Computed values

Au3Cd (space group Pm-3m, #221) by DFT-HSE06 (remark: doubtful) → average vF 12.17 10⁵ m/s
Pd3Au (space group Cmmm) by DFT (LDA) (remark: doubtful) → average vF 2.827 10⁵ m/s
V2WRh (space group P4/mmm) by vdW-DF-cx (remark: doubtful) → average vF 2.448 10⁵ m/s
Heusler YAu2In (space group Fm-3m) by vdW-DF2 (remark: doubtful) → average vF 7.578 10⁵ m/s